Simulation summary

- ordered ZnS0.2Se0.6Te0.2 (space group Imm2, #44), -1.6% (001) biaxial strain: PBE lattice parameter a 4.019 Å, lattice constant b 4.020 Å, cell length c 29.24 Å, crystallographic density D_x 5.086 g/cm^3, average nearest-neighbor distance 2.465 Å, minimum distance from Se to its nearest neighbors 2.474 Å
- Mn2CoNi (space group P4/mmm, #123): r²SCAN lattice parameter a 2.881 Å, cell length c 5.781 Å, crystallographic density D_x 7.873 g/cm^3, average nearest-neighbor distance 2.487 Å